Simulation summary

At the r²SCAN level, the beryllium copper tin selenide BeCu₂SnSe₄ in No. 82 shows a mean atomic volume of 21.5 A^3/atom.